First-principles data

Crystal & Symmetry & System & Theory & Remark & Result \\
\hline
SnCsI$_{2}$Br & P4/mmm & (001) biaxial strain, ε = +2.4% & MACE-MPA-0+D3(BJ) (machine-learned potential) & - & energy relative to the unstrained cell 6.872 meV/atom; mean in-plane stress, positive in tension 0.981 GPa \\
europium digermanide (EuGe$_{2}$) & P6/mmm & (0001) biaxial strain, ε = +1% & DFT-LDA & doubtful & density of states within about 0.2 eV of the Fermi level 0.790 states/eV per atom; spin polarisation near the Fermi level 49.51 % \\